Computed values

Task: estimate the r2SCAN meta-GGA result for CaLaSn (I4/mmm, tetragonal).
Answer: reflectance at 450 nm 48 %, reflectance at 550 nm 47 %, reflectance at 633 nm 48 % and reflectance at 650 nm 48 %

Task: estimate the r2SCAN meta-GGA result for La6Rh2PtN (R3).
Answer: reflectance at 450 nm 40 %, reflectance at 550 nm 44 %, reflectance at 633 nm 46 % and reflectance at 650 nm 46 %

Q: What does r2SCAN meta-GGA give for V2Co3B2 (Cmmm, orthorhombic)?
A: The reflectance at 450 nm is 59 %, the reflectance at 550 nm is 59 %, the reflectance at 633 nm is 58 % and the reflectance at 650 nm is 58 %.

Task: estimate the r2SCAN meta-GGA result for CaGaAl2 (Pnma, orthorhombic).
Answer: reflectance at 450 nm 58 %, reflectance at 550 nm 56 %, reflectance at 633 nm 53 % and reflectance at 650 nm 52 %

Q: What does r2SCAN meta-GGA give for Pt3Au2In8 (Cmmm, orthorhombic)?
A: The reflectance at 450 nm is 62 %, the reflectance at 550 nm is 64 %, the reflectance at 633 nm is 65 % and the reflectance at 650 nm is 65 %.

Task: estimate the r2SCAN meta-GGA result for Au7In2SnBi2 (C2/m, monoclinic).
Answer: reflectance at 450 nm 69 %, reflectance at 550 nm 75 %, reflectance at 633 nm 77 % and reflectance at 650 nm 78 %

Task: estimate the r2SCAN meta-GGA result for Mg2ScHf3N6 (C2/m).
Answer: reflectance at 450 nm 21 %, reflectance at 550 nm 13 %, reflectance at 633 nm 8 % and reflectance at 650 nm 6 %

Q: What does r2SCAN meta-GGA give for AgPd2Se4 (Fd-3m)?
A: The reflectance at 450 nm is 52 %, the reflectance at 550 nm is 48 %, the reflectance at 633 nm is 53 % and the reflectance at 650 nm is 52 %.

Task: estimate the r2SCAN meta-GGA result for Ni5B3 (I4/mcm, tetragonal).
Answer: reflectance at 450 nm 55 %, reflectance at 550 nm 57 %, reflectance at 633 nm 66 % and reflectance at 650 nm 66 %

Q: What does r²SCAN+rVV10 give for La2AsTe (R-3m)?
A: The reflectance at 450 nm is 28 %, the reflectance at 550 nm is 28 %, the reflectance at 633 nm is 21 % and the reflectance at 650 nm is 20 %.

Q: What does r2SCAN meta-GGA give for Y2AgAu4Ga3 (P-4m2, tetragonal)?
A: The reflectance at 450 nm is 41 %, the reflectance at 550 nm is 55 %, the reflectance at 633 nm is 69 % and the reflectance at 650 nm is 69 %.

Task: estimate the r2SCAN meta-GGA result for Sc4PdAl12 (Im-3m).
Answer: reflectance at 450 nm 53 %, reflectance at 550 nm 60 %, reflectance at 633 nm 61 % and reflectance at 650 nm 61 %

Q: What does r2SCAN meta-GGA give for La3Ni2Cu3 (Cmcm, orthorhombic)?
A: The reflectance at 450 nm is 54 %, the reflectance at 550 nm is 56 %, the reflectance at 633 nm is 58 % and the reflectance at 650 nm is 59 %.

Task: estimate the r2SCAN meta-GGA result for Ba2AgIn4Sn3 (P-4m2, tetragonal).
Answer: reflectance at 450 nm 59 %, reflectance at 550 nm 58 %, reflectance at 633 nm 55 % and reflectance at 650 nm 55 %

Task: estimate the r2SCAN meta-GGA result for Sr2PdZnN (P21/m).
Answer: reflectance at 450 nm 36 %, reflectance at 550 nm 37 %, reflectance at 633 nm 34 % and reflectance at 650 nm 34 %

Q: What does r2SCAN meta-GGA give for Sc2AgAu3 (P4mm, tetragonal)?
A: The reflectance at 450 nm is 48 %, the reflectance at 550 nm is 51 %, the reflectance at 633 nm is 48 % and the reflectance at 650 nm is 47 %.

Task: estimate the r2SCAN meta-GGA result for Lu2Rh3Cd (P-3m1, trigonal).
Answer: reflectance at 450 nm 42 %, reflectance at 550 nm 52 %, reflectance at 633 nm 56 % and reflectance at 650 nm 57 %

Q: What does r2SCAN meta-GGA give for NdCuSi (P6_3/mmc, hexagonal)?
A: The reflectance at 450 nm is 30 %, the reflectance at 550 nm is 33 %, the reflectance at 633 nm is 47 % and the reflectance at 650 nm is 51 %.

Q: What does r2SCAN meta-GGA give for Rh3Ir (P4/mmm)?
A: The reflectance at 450 nm is 78 %, the reflectance at 550 nm is 82 %, the reflectance at 633 nm is 81 % and the reflectance at 650 nm is 81 %.

Task: estimate the r2SCAN meta-GGA result for TaW (P21/m).
Answer: reflectance at 450 nm 52 %, reflectance at 550 nm 54 %, reflectance at 633 nm 57 % and reflectance at 650 nm 58 %

Task: estimate the r2SCAN meta-GGA result for La4MgAg3 (Pmmm, orthorhombic).
Answer: reflectance at 450 nm 47 %, reflectance at 550 nm 56 %, reflectance at 633 nm 55 % and reflectance at 650 nm 56 %

Q: What does r2SCAN meta-GGA give for VFeNiRh (Pmmm, orthorhombic)?
A: The reflectance at 450 nm is 68 %, the reflectance at 550 nm is 69 %, the reflectance at 633 nm is 67 % and the reflectance at 650 nm is 67 %.

Task: estimate the r2SCAN meta-GGA result for SrLaNi4 (F-43m, cubic).
Answer: reflectance at 450 nm 54 %, reflectance at 550 nm 51 %, reflectance at 633 nm 55 % and reflectance at 650 nm 55 %

Q: What does r2SCAN meta-GGA give for VCr3 (Immm)?
A: The reflectance at 450 nm is 56 %, the reflectance at 550 nm is 57 %, the reflectance at 633 nm is 56 % and the reflectance at 650 nm is 56 %.